Calculations on C10H8BrSb3O2 [P21/m] with r2SCAN+D3(BJ) (remark: doubtful) yield an effective mass of electrons of 2.13 m_e.

With r2SCAN+D3(BJ), we obtain for AlGaPbBr6 [R3] (ε_[11-20] = -0.5%, uniaxial) (remark: doubtful) an effective mass of electrons of 2.04 m_e.

With PBEsol, we obtain for strontium yttrium tantalate (Sr2YTaO6) [P21/c] (at 8 GPa) an effective mass of electrons of 0.74 m_e.

With rev-vdW-DF2, we obtain for ZrSn2S4Se2 [Cm] (ε_[010] = +0.8%, uniaxial) an effective mass of electrons of 0.48 m_e.

With r2SCAN+rVV10, we obtain for orthorhombic GeS [Pnma] (+5.4% shear strain between [010] and [001]) an effective mass of electrons of 0.32 m_e.

With r2SCAN, we obtain for TlGaF6 [R-3] (+3% biaxial strain in the (0001) plane, other dimensions held) an effective mass of electrons of 0.57 m_e.

Calculations on Ag3AlGa2S6 [P31c] (+2.4% uniaxial strain along [11-20], other dimensions held) with r2SCAN (remark: doubtful: the result may have an error that comes from the set-up or the analysis) yield an effective mass of electrons of 0.41 m_e.

Calculations on K2RuH6 [P-3m1] with rSCAN yield an effective mass of electrons of 0.89 m_e.

With TASK, we obtain for AlGaTe2 [Cm] (remark: doubtful) an effective mass of electrons of 0.34 m_e.

Calculations on PbSO3 [P21/m] (+3.6% shear strain between [010] and [100]) with LAK yield an effective mass of electrons of 0.71 m_e.

Calculations on fluorosilane (SiH3F) [P21/c] with rMS-RPBEl yield an effective mass of electrons of 1.03 m_e.

As measured, unstrained TiO2 (anatase, I41/amd) has an electron mass of 1 m_e (approximate). With optPBE-vdW, we obtain for brookite titanium dioxide [Pbca] ([001]–[100] shear strain: +5.4%) an effective mass of electrons of 1.38 m_e.

With r2SCAN, we obtain for CuNbO3 [C2/m] (remark: doubtful) an effective mass of electrons of 2.01 m_e.

Calculations on TaF5 [P4/n] with optB88-vdW yield an effective mass of electrons of 2.41 m_e.

Measurements on unstrained Kr (solid, Fm-3m) find an electron mass of 0.5 m_e (from Wannier series of methyl iodide impurity, impurity absorption spectra). With PBEsol+D3(BJ)+SOC, we obtain for Kr [Fm-3m] (+3% biaxial strain in the (111) plane, other dimensions held) an effective mass of electrons of 0.54 m_e.

Calculations on Mg8SeTe7 [Fmm2] with PBEsol yield an effective mass of electrons of 0.18 m_e.